With r²SCAN+rVV10, we obtain for a surface Si atom (bonded to 4 N, and to O of the adsorbate; 1.5 Å below the adsorbate-free surface's top heavy atom) beside reacted acetic acid (split into C2H3O2 (on Si) and H (on N)) on amorphous Si3N4 terminated with 4.3 F and 4.3 NH per nm² (coverage 0.86 × 10¹⁴ cm⁻²) (remark: one small patch, and a learned potential made the glass; the surface is metastable, as it has a lower form; other products may be lower) a shortest Si-N bond distance of 1.73 Å, a distance from Si to its farthest bonded N neighbor of 1.92 Å and a r(Si_surf–O_ads) of 1.80 Å.